Computed values

crystal, space group, case, theory, calculated electronic band gap [eV]
Ba2AgCd4Al3, "P-4m2, no. 115", -, HSEsol, 0.00
GaSc2N3, "Amm2, no. 38", on the lattice of GaAl2N3, DFT (PBEsol), 0.97
Co3NiAl4, "Im-3m, no. 229", -, MS-B86bl, 0.00
Cu2TiTe3, "P21/m, no. 11", on the lattice of Cu2ZrTe3, HSE12s, 0.75
Ge3Sn3Se5Te, "C2/m, no. 12", -, DFT (r2SCAN), 0.00
V10CuAu, C2/m, +1.5% shear strain between [010] and [100], r2SCAN+SOC, 0.00
Y4CSn2, "I4/mmm, no. 139", -, DFT (PBEsol), 0.00
BaRhIrSn2, "I-4m2, no. 119", +1.2% biaxial strain in the (100) plane, hybrid DFT (HSE06), 0.00